Simulation summary

rVV10 run on W₂Mo₂S₅Se₃ (Cm), In dopant on a Mo site (next to 3 S and 3 Se), 1 out of 4 finished: a = 26.04 angstrom, b lattice parameter = 3.322 angstrom, lattice parameter c = 5.791 angstrom, ⟨d⟩ from the doped site to its 6 NNs = 2.648 angstrom, per-atom volume change ΔV/V0 = 3.613 %
r²SCAN run on Rb₃NaW₂O₈ (P3̄m1), Cl dopant on an O site (2-fold site), 1 out of 24 finished: a = 6.185 angstrom, lattice parameter c = 8.026 angstrom, mean distance between the dopant and the closest atom = 2.447 angstrom, per-atom volume change ΔV/V0 = 2.973 %
HSE06 run on RbKCdO₂ (I4mm) finished: a = 4.054 angstrom, lattice parameter c = 14.39 angstrom, mass per unit volume = 3.778 g cm⁻³, mean distance to the closest neighbouring atom = 2.282 angstrom, shortest nearest-neighbor distance = 1.967 angstrom
r²SCAN run on β-MnO₂ (P4₂/mnm) finished: a = 4.384 angstrom, lattice parameter c = 2.861 angstrom [experimental value: a = 4.388, c = 2.865 Å (pyrolusite, 298 K, X-ray diffraction)]
HSE06+D3 run on Al2Te2ClI (P1) finished: a = 4.089 angstrom, b lattice parameter = 6.707 angstrom, lattice parameter c = 8.238 angstrom, mass per unit volume = 3.579 g cm⁻³, mean distance to the closest neighbouring atom = 2.412 angstrom, average Cl nearest-neighbor distance = 2.102 angstrom
r²SCAN run on Ti₄MoAl₃ (Cm), Si dopant on an Al site (next to 4 Al, 2 Mo and 6 Ti), 1 out of 15 finished: a = 9.898 angstrom, b lattice parameter = 9.176 angstrom, lattice parameter c = 2.826 angstrom, ⟨d⟩ from the doped site to its 12 NNs = 2.794 angstrom, per-atom volume change ΔV/V0 = -0.513 %
r²SCAN run on Y₂ScN₃ (Cmc2₁), Cd dopant on a Sc site, x_Cd = 25% finished: a = 11.88 angstrom, b lattice parameter = 6.766 angstrom, lattice parameter c = 4.801 angstrom, ⟨d⟩ from the doped site to its 4 NNs = 2.353 angstrom, per-atom volume change ΔV/V0 = 1.006 %
r2SCAN+D3(BJ) run on NbVS5 (P21/m) finished: a = 8.737 angstrom, b lattice parameter = 3.313 angstrom, lattice parameter c = 9.769 angstrom, mass per unit volume = 3.920 g cm⁻³, mean distance to the closest neighbouring atom = 2.295 angstrom, cell angle beta (conventional cell) = 114.3 °
r²SCAN run on Mg₃La₄Ag (P4/mmm), In dopant on an Ag site, 1 out of 4 finished: a = 3.978 angstrom, lattice parameter c = 15.55 angstrom, ⟨d⟩ from the doped site to its 8 NNs = 3.399 angstrom, per-atom volume change ΔV/V0 = 0.944 %
GGA-PBEsol run on Sr2MgAg3Bi4 (C222) finished: a = 6.760 angstrom, b lattice parameter = 6.789 angstrom, lattice parameter c = 12.22 angstrom
HSE06 run on Rb₂MgCdF₆ (Fm3̄m), Cu dopant on a Cd site, 1 out of 4 finished: a = 8.446 angstrom, ⟨d⟩ from the doped site to its 6 NNs = 2.091 angstrom, per-atom volume change ΔV/V0 = -2.010 %
r²SCAN run on LaAu5 (P6/mmm), Ba substituting for La, 1 in 6 finished: a = 5.624 angstrom, lattice parameter c = 4.663 angstrom, ⟨d⟩ from the doped site to its 6 NNs = 3.330 angstrom, per-atom volume change ΔV/V0 = 0.886 %
r²SCAN run on La2Au3Al4Ge (C222), Si substituting for Al (site 3 of 3), 1 in 12 finished: a = 6.288 angstrom, b lattice parameter = 6.307 angstrom, lattice parameter c = 10.38 angstrom, ⟨d⟩ from the doped site to its 5 NNs = 2.547 angstrom, per-atom volume change ΔV/V0 = -0.436 %
r²SCAN run on MoRuCoSi₃ (R3m), vanadium dopant on a Mo site (4-fold site), 1 out of 6 finished: a = 3.870 angstrom, lattice parameter c = 39.90 angstrom, ⟨d⟩ from the doped site to its 4 NNs = 2.366 angstrom, per-atom volume change ΔV/V0 = -0.697 %
r²SCAN run on spinel Ni₂GeO₄, B dopant on a Ge site, 1 out of 4 finished: a = 8.083 angstrom, ⟨d⟩ from the doped site to its 4 NNs = 1.537 angstrom, per-atom volume change ΔV/V0 = -5.003 %
r²SCAN run on Ta₂CN (Cmc2₁) finished: a = 5.735 angstrom, b lattice parameter = 5.976 angstrom, lattice parameter c = 5.181 angstrom, mass per unit volume = 14.51 g cm⁻³, mean distance to the closest neighbouring atom = 2.233 angstrom, shortest nearest-neighbor distance = 2.232 angstrom
r²SCAN run on LaAlGe (P6₃/mmc), In dopant on an Al site, 1 out of 12 finished: a = 4.295 angstrom, lattice parameter c = 18.01 angstrom, ⟨d⟩ from the doped site to its 3 NNs = 2.633 angstrom, per-atom volume change ΔV/V0 = 1.101 %
r²SCAN run on Mg2BiAsO6 (Cmcm) finished: a = 7.894 angstrom, b lattice parameter = 12.28 angstrom, lattice parameter c = 5.399 angstrom
HSE06 run on K₃OBr (P4/mbm) finished: a = 7.363 angstrom, lattice parameter c = 5.244 angstrom, mass per unit volume = 2.490 g cm⁻³, mean distance to the closest neighbouring atom = 2.797 angstrom, shortest nearest-neighbor distance = 2.616 angstrom
GGA-PBEsol run on Hg₃STe₂ (I4̄m2), As dopant on a S site, 1 out of 5 finished: a = 4.467 angstrom, lattice parameter c = 18.97 angstrom, ⟨d⟩ from the doped site to its 4 NNs = 2.590 angstrom, per-atom volume change ΔV/V0 = 0.220 %
r²SCAN run on TiPt3Si6 (P3m1) finished: a = 3.819 angstrom, lattice parameter c = 12.75 angstrom, mass per unit volume = 8.264 g cm⁻³, mean distance to the closest neighbouring atom = 2.466 angstrom, shortest nearest-neighbor distance = 2.402 angstrom
r²SCAN run on inverse spinel NiFe₂O₄ (Imma), Ga dopant on a Ni site, 1 out of 4 finished: a = 5.962 angstrom, b lattice parameter = 5.919 angstrom, lattice parameter c = 8.357 angstrom, ⟨d⟩ from the doped site to its 6 NNs = 1.987 angstrom, per-atom volume change ΔV/V0 = -0.052 %
r²SCAN run on HfZr4N4 (I4/m), Ta substituting for Hf, 1 in 4 finished: a = 7.148 angstrom, lattice parameter c = 4.662 angstrom, ⟨d⟩ from the doped site to its 4 NNs = 2.226 angstrom, per-atom volume change ΔV/V0 = -0.757 %
r²SCAN run on AuBiAs (P213) finished: a = 6.610 angstrom, mass per unit volume = 11.06 g cm⁻³, mean distance to the closest neighbouring atom = 2.683 angstrom, shortest nearest-neighbor distance = 2.635 angstrom